Calculations on Cu2MgSSnTe3 [No. 8] with DFT-HSE06 yield a unit-cell edge length a of 8.561 angstrom, a unit-cell edge length b of 8.610 angstrom, a lattice constant c of 7.312 angstrom, a crystal density of 5.166 g/cc, an average nearest-neighbor distance ⟨dNN⟩ of 2.471 angstrom and an average bond length from Sn to its 4 closest atoms of 2.689 angstrom. Calculations on Ti2Ni2GaBi [I-42d] with DFT-HSE06 yield a crystal density of 8.247 g/cc, an average nearest-neighbor distance ⟨dNN⟩ of 2.449 angstrom, a unit-cell edge length a of 5.833 angstrom, a lattice constant c of 11.64 angstrom and an average bond length from Ti to its 10 closest atoms of 2.760 angstrom. With r2SCAN+rVV10, we obtain for a (1 0 0) slab of AlCu2Ni [No. 119] (3.6 Å film) a surface energy of 2.1 J/m2. With DFT-PBEsol, we obtain for CGe5Pb2Si4 [No. 146] a formation enthalpy of 0.3 eV atom⁻¹. With rev-vdW-DF2, we obtain for a neutral Cr vacancy in 1T-CrTe2 [P-3m1] (27-atom cell) a mean radial displacement of the defect's first coordination shell (positive outward) of -0.046 angstrom and a largest displacement of a host atom of 0.078 angstrom. With DFT-HSE06, we obtain for a (10-10) slab of F6MoV [No. 148] (4.5 Å film) a magnetic moment per atom of 0.6 μB per atom. Calculations on a neutral Sc vacancy in ScTeS [Cmcm] (36-atom cell) with DFT-HSE06 yield a D(E) averaged from about 0.4 eV below to about 0.4 eV above EF of 0.154 states/eV per atom. Calculations on platinum replacing bismuth (7-fold site) in triclinic BiNbO4 (25% Pt) with DFT-HSE06 yield a unit-cell edge length a of 5.598 angstrom, a unit-cell edge length b of 7.723 angstrom, a lattice constant c of 7.973 angstrom and a ΔV/V (per-atom volumes) of 1.887 %. Calculations on MgPt2Sn3Sr2 [No. 8] with vdW-DF3-opt1 yield a D(E) averaged from about 0.2 eV below to about 0.2 eV above EF of 0.395 states/eV per atom. Calculations on the (010) surface of Ti2TaRu3 [Cmmm] (6.5 Å film) with WC yield a D(E) averaged from about 0.2 eV below to about 0.2 eV above EF of 0.832 states/eV per atom. With DFT-HSE06, we obtain for phosphorus replacing tellurium (site 6 of 6) in Cd3Hg2Te6Zn [No. 1] (1 in 18) (remark: doubtful: it includes the strain energy of another functional's geometry) an energy of substitution of 1.9 eV. With optB88-vdW, we obtain for a slab cut parallel to the (110) plane of Al5RhRu4 (about 9 Å thick ({310} on the underlying cubic axes), with Pt for the outermost Al) a D(E) averaged from about 0.2 eV below to about 0.2 eV above EF of 1.006 states/eV per atom. Calculations on CrPO5 [P4/n] with optPBE-vdW yield a magnetic moment per atom of 0.1 μB per atom. With r2SCAN+SOC, we obtain for a (0 1 0) slab of Pd2Se3 [No. 60] (13.0 Å film) a D(E) averaged from about 0.2 eV below to about 0.2 eV above EF of 0.572 states/eV per atom. Calculations on Co4Fe4Mn2PdPt [No. 12] with rMS-RPBEl yield a magnetic moment per atom of 2.3 μB per atom. Calculations on gallium replacing tin (site 6 of 7) in Ge2Si5Sn7 [No. 44] (1 in 14) with DFT-r2SCAN yield a unit-cell edge length a of 4.166 angstrom, a unit-cell edge length b of 4.231 angstrom, a lattice constant c of 42.86 angstrom, an average distance from the dopant site to its 4 nearest neighbors of 2.543 angstrom and a ΔV/V (per-atom volumes) of -1.693 %. Calculations on a (1 0 0) slab of C4Ta2WZr [No. 119] (11.2 Å film) with BEEF-vdW (remark: doubtful: it includes the strain energy of another functional's geometry) yield a surface energy of 1.5 J/m2. With DFT-HSE06, we obtain for MnSn2Zr6 [No. 189] a formation enthalpy of -0.2 eV atom⁻¹. With DFT-r2SCAN, we obtain for hafnium replacing zirconium in C6Ti3VZr2 [No. 123] (1 in 8) an energy of substitution of -0.3 eV. With r2SCAN+rVV10, we obtain for neutral oxygen in an interstitial position in As2HfSb2Zr3 [No. 156] (32-atom cell, from the pure elements) a ΔEf of -1.9 eV. Calculations on bismuth replacing strontium in AlBaFO4Sr2 [No. 140] (1 in 8) with DD-r2SCANH yield a theoretical E_LUMO − E_HOMO of 3.265 eV, a total spin moment per cell of 1 μ_B and a largest single-site spin moment (m_max) of 0.458 μ_B. Calculations on CaLa2Zn [No. 99] with DFT-PBEsol (remark: without LO-TO splitting) yield a highest phonon wavenumber at q = 0 (without LO–TO splitting) of 154 cm⁻¹. With MS-PBEl, we obtain for Br6CsKU [No. 216] a largest single-site spin moment (m_max) of 2.058 μ_B. With DFT-HSE06, we obtain for the neutral oxygen vacancy (site 1 of 3) in Cr2GaKO8 [No. 12] (36-atom cell, from the pure elements) (remark: doubtful: it includes the strain energy of another functional's geometry) a ΔEf of 2.6 eV.